DFT results

Within GGA-PBEsol, BGa₃P₄ (R3m) (+1% uniaxial strain along [0001]) is found to have an elastic strain energy of 1.115 meV/atom and an axial stress under uniaxial loading (tensile positive) of 1.992 GPa.
F₂TeTh (Pmmn) (-1.6% uniaxial strain along [001]) was studied in GGA-PBEsol, where its elastic strain energy equals 1.137 meV/atom and its axial stress under uniaxial loading (tensile positive) equals -1.206 GPa.
Ti2CuAg3 (P-6m2) (-1.5% biaxial strain in the (11-20) plane) was studied in SevenNet-l3i5 (machine-learned potential), where its elastic strain energy equals 3.744 meV/atom and its average in-plane stress (tensile positive) equals -2.563 GPa.
Within PET-OMAD-S (machine-learned potential), ScTaO4 (I-4m2) (-2.25% uniaxial strain along [001], other dimensions held) is found to have an elastic strain energy of 3.931 meV/atom and an axial stress under uniaxial loading (tensile positive) of -4.301 GPa.
Within LDA, AlAs₄BIn₂ (Amm2) (+2.25% biaxial strain in the (001) plane, other dimensions held) is found to have an elastic strain energy of 10.65 meV/atom and an average in-plane stress (tensile positive) of 3.317 GPa.
Cu₂NiP₄PtSr₄ (Imm2) (+2% biaxial strain in the (001) plane, other dimensions held) was studied in r2SCAN+SOC, where its elastic strain energy equals 8.941 meV/atom and its average in-plane stress (tensile positive) equals 3.337 GPa.
Within r²SCAN, AlInN₄Sc₂ (C2/m) (-2.4% uniaxial strain along [100], other dimensions held) is found to have an elastic strain energy of 9.022 meV/atom and an axial stress under uniaxial loading (tensile positive) of -10.65 GPa.
O₂Zr (P4₂/nmc) (+1% uniaxial strain along [100]) was studied in GGA-PBEsol, where its elastic strain energy equals 0.744 meV/atom and its axial stress under uniaxial loading (tensile positive) equals 2.316 GPa.
Within r2SCAN+D3(BJ), rhombohedral InSe (+3% uniaxial strain along [1-100], other dimensions held) is found to have an elastic strain energy of 5.548 meV/atom and an axial stress under uniaxial loading (tensile positive) of 2.011 GPa.
ClCsHRb (R3m) (+1.6% biaxial strain in the (0001) plane, other dimensions held) was studied in r²SCAN, where its elastic strain energy equals 1.409 meV/atom and its average in-plane stress (tensile positive) equals 0.394 GPa.
BaP₃ (C2/m) (+3% biaxial strain in the (100) plane) was studied in PET-OMat-S (machine-learned potential), where its elastic strain energy equals 9.706 meV/atom and its average in-plane stress (tensile positive) equals 1.927 GPa.
Within r²SCAN, Ba₂O₆PbZr (Fm3̄m) (+1% uniaxial strain along [111], other dimensions held) is found to have an elastic strain energy of 1.164 meV/atom and an axial stress under uniaxial loading (tensile positive) of 2.416 GPa.
MgO₂Zn (P4̄m2) (+2% uniaxial strain along [001]) was studied in r²SCAN, where its elastic strain energy equals 0.727 meV/atom and its axial stress under uniaxial loading (tensile positive) equals 1.179 GPa.
Within HSE, Au₂BiIn₂Sb (P4̄m2) (+3% biaxial strain in the (001) plane) (remark: doubtful) is found to have an elastic strain energy of 12.02 meV/atom.
Al₃As₅BGa (R3m) (+0.75% biaxial strain in the (0001) plane) was studied in r²SCAN, where its elastic strain energy equals 1.279 meV/atom and its average in-plane stress (tensile positive) equals 1.277 GPa.
ZnAl2O4 spinel (Fd-3m) (-2.25% uniaxial strain along [110]) was studied in PET-OMAD-S (machine-learned potential), where its elastic strain energy equals 4.264 meV/atom and its axial stress under uniaxial loading (tensile positive) equals -6.348 GPa.